Calculated properties

Compound; Symmetry; Functional; Result
Pd7In5; C2/m; r2SCAN meta-GGA; "number of 4d electrons per palladium atom in filled states 9.4; occupied Pd 4d band centre relative to E_F -3.01 eV; number of 5s electrons per indium atom in filled states 1.1; occupied In 5s band centre relative to E_F -6.22 eV; number of 5p electrons per indium atom in filled states 2.0; occupied In 5p band centre relative to E_F -3.51 eV"
Cu1 O1 Sb1 Se1; No. 39; r2SCAN meta-GGA; volume per atom 17.9 Å³/atom
FrKN4; I41/amd; r2SCAN meta-GGA; "unscreened Drude ħω_p 1.94 eV; lowest unscreened intraband plasma energy over electric-field directions 1.08 eV; energy of the lowest-lying plasmon 2.01 eV; photon-energy span of the clear window above the plasmon 5.64 eV; absorptive part ε_2 of the interband dielectric function averaged from 800 to 2500 nm 3.5"
Br9 Ce2 Na4; No. 165; r2SCAN+U; "fully spin-polarised energy range at the top of the valence band 3.79 eV; onset of opposite-spin states above the bottom of the conduction band 0.79 eV"
As1 Bi1 Br2 Ca4; No. 10; r2SCAN+rVV10; "absolute value of the nuclear quadrupole coupling constant of arsenic 32.5 MHz; highest nuclear quadrupole resonance frequency of arsenic 17.2 MHz"
Fr2 O7 Ra1 U2; No. 139; r2SCAN+U; "E_above_hull 0.0 meV per atom; mass per unit volume 8.72 g/cm3"
Fe1 Mn2; No. 63; r2SCAN meta-GGA; volume per atom 13.0 Å³/atom
Ru4 Sc3 Ti1; No. 166; r2SCAN meta-GGA; "shear modulus μ 69.9 GPa; Young's modulus 184 GPa; Poisson's ratio 0.32; mass per unit volume 7.74 g/cm3; incompressibility K 169 GPa; universal anisotropy index (5G_V/G_R + K_V/K_R − 6) 0.53"
As1 Sc3 Te1; No. 11; r2SCAN meta-GGA; ρλ along the worst axis 49.6 ×10⁻¹⁶ Ω m²
Pd2ZrSn; Fm-3m; r2SCAN meta-GGA; "avg. Bader vol. (Pd) 19.3 Å3; avg. Bader vol. (Zr) 13.7 Å3; avg. Bader vol. (Sn) 19.3 Å3"
Ge1 Hf2 O8 Zr1; No. 121; r2SCAN with spin–orbit coupling; "SOC-induced valence-band spin splitting 0.00 meV; spin-splitting energy ΔE (CB) 33 meV"
B3 W2; No. 44; r2SCAN meta-GGA; "avg. Bader charge (W) 1.08 e; avg. Bader charge (B) -0.72 e"